Computed values

Compound; Space group; Case; Method; Remark; Result
molybdenum disilicide (MoSi2); I4/mmm; isolated 1.19 nm thick (101) slab, 12 atomic layers, both faces Si-terminated and cut 0.99 Å above the next Mo layer, 300 K, current along [1-1-1]; RPBE on rescaled r2SCAN geometries; not checked against measurements; "ballistic conductance per width G/W at -0.2 eV relative to the Fermi level 6.62 G₀/nm; ballistic conductance per width G/W at -0.1 eV relative to the Fermi level 6.67 G₀/nm; ballistic conductance per width G/W at +0.1 eV relative to the Fermi level 5.71 G₀/nm; ballistic conductance per width G/W at +0.2 eV relative to the Fermi level 4.63 G₀/nm"
iridium (Ir); Fm-3m; isolated 1.09 nm thick (110) slab, 8 atomic layers, with 9.5 N atoms/nm² adsorbed in an ordered layer on the top face, 300 K, current along [1-10]; PBEsol on rescaled r2SCAN geometries; not checked against measurements; "G_ball/W 20.5 G₀/nm; Sharvin conductance per unit cross section GSh/A 1.46 ×10¹⁵ S/m²; ballistic conductance per area normalized to the bulk value 0.715; conductivity relative to bulk at the same constant relaxation time 0.467"
cobalt disilicide (CoSi2); Fm-3m; isolated 0.75 nm thick (110) slab, 4 atomic layers, 300 K, current along [1-10]; r2SCAN; not checked against measurements; "ballistic conductance per width G/W at -0.2 eV relative to the Fermi level 6.01 G₀/nm; ballistic conductance per width G/W at -0.1 eV relative to the Fermi level 6.35 G₀/nm; ballistic conductance per width G/W at +0.1 eV relative to the Fermi level 7.88 G₀/nm; ballistic conductance per width G/W at +0.2 eV relative to the Fermi level 7.22 G₀/nm"
nickel monosilicide (NiSi); Pnma; isolated 1.67 nm thick (001) slab, 24 atomic layers, both faces Si-terminated and cut 0.59 Å above the next Ni layer, 300 K, current along [100]; PBEsol on rescaled r2SCAN geometries; "not checked against measurements; a slightly lower magnetic state may exist"; "G_ball/W 10.9 G₀/nm; Sharvin conductance per unit cross section GSh/A 0.505 ×10¹⁵ S/m²; ballistic conductance per area normalized to the bulk value 0.772; conductivity relative to bulk at the same constant relaxation time 0.584"